Calculated properties

CS2 in Cmce, #64 (at a pressure of 3 GPa) was studied in HLE16, where its theoretical bandgap equals 2.83 eV.
C10H4Cl2N2S in P-1, #2 (at a pressure of 6 GPa) was studied in r²SCAN+D3(BJ), where its theoretical bandgap equals 1.12 eV.
intermetallic Au7Cu in Cmmm, #65 was studied in hybrid DFT (HSE06) (remark: doubtful: it relaxed to a cell whose proportions differ from the given one's by over 8%), where its theoretical bandgap equals 0.00 eV.
molybdenum ruthenium nickel silicide (MoRu3NiSi7) in Pmm2, #25 was studied in DFT-PBEsol, where its theoretical bandgap equals 0.00 eV.